DFT-PBEsol run on Zn3Ag5 (#6) finished: avg. NN distance at the Zn site (12 neighbors) = 2.778 Å
DFT-PBE run on Zr3TiZnAl3 (#6) finished: avg. NN distance at the Zn site (12 neighbors) = 2.960 Å